harmonic transition-state theory on RPBE//rev-vdW-DF2 gives Rh(hfac)(CO)2(ads) → Rh(CF3C(O)CC(CF3)O)(CO)2(ads) + H(ads) on Rh(211) bearing 5.6 CH3 per square nanometre (1.78 nm² cell, hfac: hexafluoroacetylacetonate) (remark: may be too fast, as any rise to the separated fragments isn't counted) a log10 of the reaction probability per collision from the gas (300 °C, if the layer doesn't block it) of -38.7.
harmonic transition-state theory on rev-vdW-DF2 gives the splitting of surface-bound HCOOH into surface-bound CHOH and O on the ruthenium (0001) surface already carrying 1.9 cyclopentadienyl ligands per square nanometer (1.59 nm² cell) (remark: this method missed its lab check on clean surfaces' barriers; any barrier to entering the layer is left out) a log10 of the reaction probability per collision from the gas (300 °C, if the layer doesn't block it) of -4.2.
harmonic transition-state theory on RPBE//rev-vdW-DF2 predicts that the reaction CO* → C* + O* on Mo(110) precovered with 2.3 acac per nm² (1.75 nm² cell, acac: acetylacetonate) (remark: the layer has a lower arrangement that the search missed; any barrier to entering the layer is left out) has a log10 of the reaction probability per collision from the gas (300 °C, if the layer doesn't block it) of -1.1.
harmonic transition-state theory on RPBE//rev-vdW-DF2 gives the reaction Ir(EtCp)(CO)2* → Ir(cyclo[C(CHCH3)CHCHCHCH])(CO)2* + H* on Ir(111) precovered with 5.6 NH per nm² (1.61 nm² cell) (remark: the layer has a lower arrangement that the search missed; the layer rearranges into a higher form than its reference, and a lower one may exist; the search may have missed a lower arrangement of the layer; may be too fast, as any rise to the separated fragments isn't counted) a log10 of the reaction probability per collision from the gas (300 °C, if the layer doesn't block it) of -14.2.
harmonic transition-state theory on RPBE//rev-vdW-DF2 gives the SiCl4* → SiCl3* + Cl* step on Co/Si-terminated CoSi(100) carrying 3.2 preadsorbed N,N'-dimethylacetamidinate (Me-amd) ligands per nm² (1.56 nm² cell, Me-amd: N,N'-dimethylacetamidinate) (remark: the layer has a lower arrangement that the search missed; the barrier may be too low, as DFT didn't follow the whole path; a lower path may have been missed; any barrier to entering the layer is left out; may be too fast, as any rise to the separated fragments isn't counted) a log10 of the reaction probability per collision from the gas (300 °C, if the layer doesn't block it) of -16.7.